DFT results

Mo1 O3 Rb1 (Pm$\bar{3}$m, No. 221), compare: mixture
functional: LDA against the same mixture relaxed again
energy in LDA above the mixture of its competing phases: -22 meV per atom

zinc-blende indium(III) antimonide
functional: r2SCAN+rVV10
bulk modulus: 46 GPa
measured: bulk modulus 48.31 GPa

Ga1 Mn1 N2 (Pna2$_{1}$, No. 33)
functional: DFT-r2SCAN
shear modulus: 56 GPa
Young's modulus: 150 GPa

N4 Sr1 Ta2 (Pnma, No. 62)
functional: r2SCAN+rVV10
net moment: 0.00 μB/atom

As3 K1 O5 (C2/m, No. 12)
functional: DFT-r2SCAN
volume: 20.2 Å³/atom

Bi2MgO6 (Pnma)
functional: DFT-HSE06
theoretical least direct gap: 1.77 eV
measured: Bi2MgO6 (P42/mnm): optical gap 1.8 eV (diffuse reflectance)

Al2 B1 Mn1 (Pmmn, No. 59)
functional: DFT-r2SCAN
largest atomic moment: 2.19 μB
magnetisation: 0.00 T
size of the spin polarisation at Fermi level: 0.00 %
lead of parallel spins over the best other order: -60 meV per magnetic atom

Ga2 Pt4 Ru1 (Ibam, No. 72)
functional: DFT-r2SCAN
largest atomic moment: 0.66 μB
magnetisation: 0.08 T
size of the spin polarisation at Fermi level: 0.00 %
lead of parallel spins over the best other order: 4 meV per magnetic atom